ordered Ge0.5Si0.5O2 (space group C2/m, monoclinic) by HSE06+D3(BJ) (remark: doubtful: it includes the strain energy of another functional's geometry) => configurational energy (Pmn21 ordering taken as zero) -0.411 meV atom⁻¹